DFT results

amorphous Si3N4 with 4.3 NH2 and 4.3 NH per nm², HfCl4 adsorbed on a full inhibitor layer of butanoic acid (bound by nPrCOOH + NH2* → C4H7O2* + NH3; 4.3 per nm²), less one molecule per cell,, 1.16 nm² cell, gas at 10 Pa; transition-state theory on optB88-vdW//r2SCAN+rVV10 (remark: not checked against measurements; one patch of a glass that a learned potential made; the slab has a lower form; with estimated vibrations); log10 of the equilibrium fractional coverage of the molecular (non-dissociated) precursor state at 250 °C, ignoring its reactions: -0.1
bare Ru(0001), tetrakis(dimethylamido)hafnium adsorbed on a full inhibitor layer of butylphosphonic acid (bound by BuPO3H2 → PC4H10O3* + ½ H2; 5.7 per nm²), less one molecule per cell,, 1.57 nm² cell, gas at 10 Pa; transition-state theory on r2SCAN+rVV10 (remark: not checked against measurements; the reference layer relaxed to a lower form; with estimated vibrations); log10 of the equilibrium fractional coverage of the molecular (non-dissociated) precursor state at 250 °C, ignoring its reactions: -10.0
amorphous SiO₂ surface with an OH density of 4.1 nm⁻², CF3COOH adsorbed, 1.45 nm² cell, gas at 10 Pa; transition-state theory on optB88-vdW//r2SCAN+rVV10 (remark: not checked against measurements; one patch of a glass that a learned potential made; the slab has a lower form); log10 of the equilibrium fractional coverage of the molecular (non-dissociated) precursor state at 250 °C, ignoring its reactions: -3.7
amorphous HfO₂ surface with an OH density of 6.7 nm⁻², tricarbonyl(trimethylenemethane)ruthenium adsorbed on a full inhibitor layer of acetic acid (bound by AcOH + OH* → C2H3O2* + H2O; 6.7 per nm²), less one molecule per cell,, 1.19 nm² cell, gas at 10 Pa; transition-state theory on HSE06-D3(BJ)//r2SCAN+rVV10 (remark: not checked against measurements; one patch of a glass that a learned potential made; with estimated vibrations); log10 of the equilibrium fractional coverage of the molecular (non-dissociated) precursor state at 250 °C, ignoring its reactions: -9.1
Cl-passivated Si(100)-2×1 with each dimer atom bonded to one Cl, GeH4 adsorbed, 1.18 nm² cell, gas at 10 Pa; transition-state theory on r2SCAN+rVV10 (remark: not checked against measurements); log10 of the equilibrium fractional coverage of the molecular (non-dissociated) precursor state at 250 °C, ignoring its reactions: -8.5
clean tungsten (110) surface, bis(tert-butylimido)bis(dimethylamido)molybdenum adsorbed on a full inhibitor layer of butanal (bound by butanal → C4H7O* + ½ H2; 4.0 per nm²), less one molecule per cell,, 1.48 nm² cell, gas at 10 Pa; transition-state theory on r2SCAN+rVV10 (remark: not checked against measurements; with estimated vibrations); log10 of the equilibrium fractional coverage of the molecular (non-dissociated) precursor state at 250 °C, ignoring its reactions: -6.1
amorphous Al₂O₃ surface with an OH density of 7.2 nm⁻², MoO2Cl2 adsorbed on a full inhibitor layer of pyrrole (bound by pyrrole + OH* → C4H4N* + H2O; 2.7 per nm²), less one molecule per cell,, 1.11 nm² cell, gas at 10 Pa; transition-state theory on rev-vdW-DF2//r2SCAN+rVV10 (remark: not checked against measurements; one patch of a glass that a learned potential made; the slab has a lower form; with estimated vibrations); log10 of the equilibrium fractional coverage of the molecular (non-dissociated) precursor state at 400 °C, ignoring its reactions: -6.1
bare Pt(111), MoO2Cl2 adsorbed on a full inhibitor layer of butanethiol (bound by BuSH → C4H9S* + ½ H2; 5.4 per nm²), 1.67 nm² cell, gas at 10 Pa; transition-state theory on r2SCAN+rVV10 (remark: not checked against measurements; with estimated vibrations); log10 of the equilibrium fractional coverage of the molecular (non-dissociated) precursor state at 400 °C, ignoring its reactions: -8.9
clean (100)-oriented TiN surface, tricarbonyl(trimethylenemethane)ruthenium adsorbed on a full inhibitor layer of N,N-dimethylaniline (bound by PhNMe2 → C8H10N* + ½ H2; 2.2 per nm²), less one molecule per cell,, 1.78 nm² cell, gas at 10 Pa; transition-state theory on optB88-vdW//r2SCAN+rVV10 (remark: not checked against measurements; its electronic state is in doubt; with estimated vibrations); log10 of the equilibrium fractional coverage of the molecular (non-dissociated) precursor state at 250 °C, ignoring its reactions: -4.2
wurtzite CoO(0001) with 5.7 bridging OH per nm² (a model of cobalt's native oxide), tetrakis(dimethylamido)hafnium adsorbed on a full inhibitor layer of acetylacetone (enol) (bound by Hacac + OH* → C5H7O2* + H2O; 2.8 per nm²), 1.40 nm² cell, gas at 10 Pa; transition-state theory on r2SCAN+rVV10 (remark: not checked against measurements; with estimated vibrations); log10 of the equilibrium fractional coverage of the molecular (non-dissociated) precursor state at 250 °C, ignoring its reactions: -8.8
clean copper (111) surface, (cyclopentadienyl)tris(dimethylamido)hafnium adsorbed on a full inhibitor layer of butylamine (bound by BuNH2 → C4H10N* + ½ H2; 6.1 per nm²), less one molecule per cell,, 1.48 nm² cell, gas at 10 Pa; transition-state theory on r2SCAN+rVV10 (remark: not checked against measurements; with estimated vibrations); log10 of the equilibrium fractional coverage of the molecular (non-dissociated) precursor state at 250 °C, ignoring its reactions: -10.7
clean molybdenum (110) surface, tricarbonyl(cycloheptatriene)molybdenum adsorbed on a full inhibitor layer of acetylacetone (enol) (bound by Hacac → C5H7O2* + ½ H2; 3.3 per nm²), 1.54 nm² cell, gas at 10 Pa; transition-state theory on r2SCAN+rVV10 (remark: not checked against measurements; with estimated vibrations); log10 of the equilibrium fractional coverage of the molecular (non-dissociated) precursor state at 250 °C, ignoring its reactions: -8.3